GGA-PBEsol predicts that rhombohedral MgAl3Si8 in No. 166 has a ΔH_f of 0.14 eV/atom.
vdW-DF2 predicts that L10 NiZn in No. 123 (remark: doubtful: it includes the strain energy of another functional's geometry) has a ΔH_f of -0.23 eV/atom.
DFT-LDA predicts that Ti2VCN2 in P-3m1 (remark: doubtful: it includes the strain energy of another functional's geometry) has a ΔH_f of -1.51 eV/atom.
GGA-PBEsol predicts that rhombohedral ordered TiAl0.5Ga0.5O3 in No. 146 has a ΔH_f of -2.64 eV/atom.
GGA-PBEsol gives tetragonal ordered SrHf0.5Ti0.5O3 in No. 87 a ΔH_f of -3.37 eV/atom.
PET-OMAD-S (machine-learned potential) predicts that IrSn2 in Fm-3m has a ΔH_f of -0.31 eV/atom.
GGA-PBEsol predicts that trigonal ScTi2Ru3 in No. 164 has a ΔH_f of -0.68 eV/atom.
rVV10 gives an ultrathin sheet of monoclinic MnZnCl4 in No. 12 (1 layer thick) a ΔH_f of -1.19 eV/atom.
GGA-PBE predicts that zinc-blende SiGe in F-43m has a ΔH_f of 0.03 eV/atom.
GGA-PBEsol predicts that monoclinic BeZnCdTe3 in No. 9 has a ΔH_f of -0.36 eV/atom.
GGA-PBEsol predicts that tetragonal Cs2AgInBr5Cl in No. 107 has a ΔH_f of -1.32 eV/atom.
optB88-vdW predicts that monoclinic In4HfGeSi2O14 in No. 8 (remark: doubtful: it includes the strain energy of another functional's geometry) has a ΔH_f of -2.34 eV/atom.
MACE-MPA-0 (machine-learned potential) predicts that rhombohedral ZrTaC2 in No. 166 has a ΔH_f of -0.83 eV/atom.
MACE-MPA-0 (machine-learned potential) predicts that triclinic ordered Na0.5Li0.5Ag4Cl5 in No. 2 has a ΔH_f of -0.80 eV/atom.
r²SCAN predicts that monoclinic Ge2BiSbTe5 in No. 8 (remark: doubtful: it includes the strain energy of another functional's geometry) has a ΔH_f of -0.06 eV/atom.
GGA-PBEsol predicts that orthorhombic GaAlNP in No. 31 has a ΔH_f of -0.47 eV/atom.
GGA-PBEsol gives zircon (ZrSiO4) (remark: doubtful) a ΔH_f of -3.25 eV/atom. Experimentally, ZrSiO4 (I41/amd) has a formation enthalpy of -2033.4 kJ/mol (zircon).
DFT-LDA gives monoclinic Fe3Ni3Au2 in No. 10 a ΔH_f of 0.16 eV/atom.
SevenNet-0 (machine-learned potential) gives orthorhombic ordered Hf0.5Zr0.5O2 in No. 50 a ΔH_f of -3.44 eV/atom.
GGA-PBEsol predicts that rhombohedral ScInO3 in No. 155 (remark: doubtful: it includes the strain energy of another functional's geometry) has a ΔH_f of -2.62 eV/atom.
PET-MAD-S 1.6 (machine-learned potential) gives SnGe3F8 in C2 a ΔH_f of -2.25 eV/atom.
MACE-MPA-0 (machine-learned potential) gives hexagonal MnCoGe in No. 194 a ΔH_f of -0.22 eV/atom.
PET-MAD-S 1.6 (machine-learned potential) gives monoclinic ordered Hf0.25Zr0.25Ti0.5Si2 in No. 8 a ΔH_f of -0.57 eV/atom.
GGA-PBE predicts that an ultrathin sheet of ordered Zr0.5Ti0.5Te0.75Se1.25 has a ΔH_f of -1.04 eV/atom.
rSCAN predicts that zinc-blende GaAs (remark: doubtful: it includes the strain energy of another functional's geometry) has a ΔH_f of -0.45 eV/atom. When it is measured, the formation enthalpy is -71 kJ/mol (298 K).
MACE-MPA-0 (machine-learned potential) predicts that a sheet of Al6Te3Se2S has a ΔH_f of -0.55 eV/atom.
optB88-vdW predicts that Pt2S2SeTe in P3m1 (remark: doubtful: it includes the strain energy of another functional's geometry) has a ΔH_f of -0.35 eV/atom.
r²SCAN+rVV10 gives an ultrathin sheet of monoclinic ordered GeS0.5Se0.5 in No. 11 (1 layer thick) (remark: doubtful: it includes the strain energy of another functional's geometry) a ΔH_f of -0.13 eV/atom.
GGA-PBEsol predicts that orthorhombic Hf2NbTi2C5 in No. 44 has a ΔH_f of -0.88 eV/atom.
DFT-LDA predicts that monoclinic Mg2Hg3ZnTe6 in No. 8 has a ΔH_f of -0.40 eV/atom.
GGA-PBE gives Sn2SiGe5 in Ima2 a ΔH_f of 0.08 eV/atom.
SevenNet-l3i5 (machine-learned potential) predicts that tetragonal ordered PbZr0.5Ti0.5O3 in No. 99 has a ΔH_f of -2.38 eV/atom.